r2SCAN predicts that TiV5Sb2 in P-4m2, #115 (remark: metallic, and in good metals electrons carry most of the heat) has an electronic contribution to the thermal conductivity at room temperature (Wiedemann–Franz law) of 7.6 W/m-K, a B/G of 2.49, a compressional wave velocity of 6.01 km s⁻¹, a vt of 3.08 km s⁻¹, an average sound velocity of 3.45 km s⁻¹, a Debye temperature (ΘD) of 414 K and a κ_min of 1.1 W/m-K.
r2SCAN gives Y3Pd4 in R-3, #148 (remark: metallic, and in good metals electrons carry most of the heat) an electronic contribution to the thermal conductivity at room temperature (Wiedemann–Franz law) of 22 W/m-K, a B/G of 3.83, a compressional wave velocity of 4.10 km s⁻¹, a vt of 1.81 km s⁻¹, an average sound velocity of 2.04 km s⁻¹, a Debye temperature (ΘD) of 221 K and a κ_min of 0.57 W/m-K.
r2SCAN gives MgAl2Si2 in P-3m1, #164 (remark: metallic, and in good metals electrons carry most of the heat) an electronic contribution to the thermal conductivity at room temperature (Wiedemann–Franz law) of 10 W/m-K, a B/G of 1.76, a compressional wave velocity of 7.24 km s⁻¹, a vt of 4.11 km s⁻¹, an average sound velocity of 4.57 km s⁻¹, a Debye temperature (ΘD) of 509 K and a κ_min of 1.2 W/m-K.
r2SCAN predicts that Y2GaSi2 in P4/mbm, #127 (remark: metallic, and in good metals electrons carry most of the heat) has an electronic contribution to the thermal conductivity at room temperature (Wiedemann–Franz law) of 23 W/m-K, a B/G of 1.67, a compressional wave velocity of 5.35 km s⁻¹, a vt of 3.09 km s⁻¹, an average sound velocity of 3.43 km s⁻¹, a Debye temperature (ΘD) of 373 K and a κ_min of 0.85 W/m-K.
r2SCAN gives SrCaAgAu in Amm2 (remark: metallic, and in good metals electrons carry most of the heat) an electronic contribution to the thermal conductivity at room temperature (Wiedemann–Franz law) of 43 W/m-K, a B/G of 2.28, a compressional wave velocity of 3.16 km s⁻¹, a vt of 1.67 km s⁻¹, an average sound velocity of 1.86 km s⁻¹, a Debye temperature (ΘD) of 182 K and a κ_min of 0.39 W/m-K.
r2SCAN predicts that Nb3Ru in P4/mmm, #123 (remark: metallic, and in good metals electrons carry most of the heat) has an electronic contribution to the thermal conductivity at room temperature (Wiedemann–Franz law) of 85 W/m-K, a B/G of 2.56, a compressional wave velocity of 5.89 km s⁻¹, a vt of 2.99 km s⁻¹, an average sound velocity of 3.35 km s⁻¹, a Debye temperature (ΘD) of 390 K and a κ_min of 1.0 W/m-K.
r2SCAN gives CuAl2Se4 in I-42m, #121 (remark: metallic, and in good metals electrons carry most of the heat) an electronic contribution to the thermal conductivity at room temperature (Wiedemann–Franz law) of 13 W/m-K, a B/G of 2.16, a compressional wave velocity of 4.00 km s⁻¹, a vt of 2.14 km s⁻¹, an average sound velocity of 2.39 km s⁻¹, a Debye temperature (ΘD) of 249 K and a κ_min of 0.56 W/m-K.
r2SCAN predicts that HfTiCu in P4/mmm, #123 (remark: metallic, and in good metals electrons carry most of the heat) has an electronic contribution to the thermal conductivity at room temperature (Wiedemann–Franz law) of 16 W/m-K, a B/G of 2.19, a compressional wave velocity of 4.67 km s⁻¹, a vt of 2.48 km s⁻¹, an average sound velocity of 2.78 km s⁻¹, a Debye temperature (ΘD) of 322 K and a κ_min of 0.81 W/m-K.
r2SCAN gives Ti2NbSi2 in P4/mbm, #127 (remark: metallic, and in good metals electrons carry most of the heat) an electronic contribution to the thermal conductivity at room temperature (Wiedemann–Franz law) of 38 W/m-K, a B/G of 1.52, a compressional wave velocity of 7.69 km s⁻¹, a vt of 4.55 km s⁻¹, an average sound velocity of 5.04 km s⁻¹, a Debye temperature (ΘD) of 604 K and a κ_min of 1.5 W/m-K.
r2SCAN gives tungsten aluminum boride MAB phase (remark: metallic, and in good metals electrons carry most of the heat) an electronic contribution to the thermal conductivity at room temperature (Wiedemann–Franz law) of 37 W/m-K, a B/G of 1.53, a compressional wave velocity of 6.57 km s⁻¹, a vt of 3.88 km s⁻¹, an average sound velocity of 4.30 km s⁻¹, a Debye temperature (ΘD) of 567 K and a κ_min of 1.6 W/m-K.
r2SCAN predicts that MgCo3Al2 in P4/mmm (remark: metallic, and in good metals electrons carry most of the heat) has an electronic contribution to the thermal conductivity at room temperature (Wiedemann–Franz law) of 200 W/m-K, a B/G of 1.10, a compressional wave velocity of 6.70 km s⁻¹, a vt of 4.29 km s⁻¹, an average sound velocity of 4.71 km s⁻¹, a Debye temperature (ΘD) of 613 K and a κ_min of 1.6 W/m-K.
r2SCAN predicts that Pd5Se2 in C2/c, #15 (remark: metallic, and in good metals electrons carry most of the heat) has an electronic contribution to the thermal conductivity at room temperature (Wiedemann–Franz law) of 6.8 W/m-K, a B/G of 5.01, a compressional wave velocity of 4.04 km s⁻¹, a vt of 1.60 km s⁻¹, an average sound velocity of 1.82 km s⁻¹, a Debye temperature (ΘD) of 213 K and a κ_min of 0.62 W/m-K.